Calculated properties

Q: What does rev-vdW-DF2 give for CH4(ads) on CH3-precovered Ru(10-15) with a CH3 areal density of 7.4 × 10^14 cm⁻² (1.35 nm² cell)?
A: The C–H bond distance in the adsorbate is 1.10 Å.